Calculated properties

compound, symmetry, theory, volume [Å³ per atom]
cadmium tin oxide CdSnO₃, C2/m, GGA-PBE, 14.1